Calculations on a 2D sheet of V4Se3S3Te2 with PBE+D3(BJ) yield a magnetic moment per atom of 0.24 μB/atom.

Calculations on TaCrN2 (Imm2, #44) (lattice parameters set to TaNbN2 values) with r²SCAN yield a mean distance to the closest neighbouring atom of 2.200 Å and a Cr-site bond length averaged over the 6 nearest neighbours of 2.235 Å.